DFT results

Compound & Space group & System & Functional & Result \\
\hline
ScGe$_{2}$TaO$_{6}$ & Fm$\bar{3}$m, cubic & at 8 GPa & DFT (PBE) & lattice constant a 7.926 Å; density 6.232 g/cm³; mean distance to the nearest neighbour 2.126 Å; shortest distance from Ta to its first shell of neighbours 1.949 Å; longest distance from Ta to its first shell of neighbours 1.949 Å; change in volume -4.403 % \\
Al3PAs2 & P63mc & - & PET-OMat-S+D3(BJ) (machine-learned potential) & volume 21.9 Å³ per atom \\
titanium vanadium chromium carbide TiVCr$_{2}$C$_{2}$ & P4mm, tetragonal & - & DFT-LDA & density of states within about 0.2 eV of the Fermi level 0.457 states/eV per atom \\
In$_{4}$NSb$_{3}$ & P3m1, trigonal & - & DFT (PBEsol) & formation energy 0.20 eV per atom \\
intermetallic WMn & Cmmm, orthorhombic & +1.12% shear, axes [100] and [001] & DFT (PBE) & density of states at the Fermi level 0.824 states/eV per atom; mean Fermi velocity 4.542 10⁵ m/s; spin polarisation near the Fermi level 38.61 %; largest spin moment on one atom 1.568 μB; energy relative to the unstrained cell 0.670 meV/atom; shear stress 1.373 GPa \\
GeSi$_{5}$ & P3m1, trigonal & uniaxial strain ε = -2% along [0001] & GFN1-xTB (tight binding) & volume 22.1 Å³ per atom \\
wurtzite SiGe & P63mc & at 2 GPa & r2SCAN meta-GGA & volume 20.8 Å³ per atom \\
intermetallic Pt$_{3}$Zn$_{3}$Sn$_{2}$ & P$\bar{6}$m2, hexagonal & - & PET-OMat-S (machine-learned potential) & elastic constant C11 75.31 GPa; elastic constant C12 102.4 GPa; elastic constant C13 105.0 GPa; elastic constant C33 201.1 GPa; elastic constant C44 43.85 GPa \\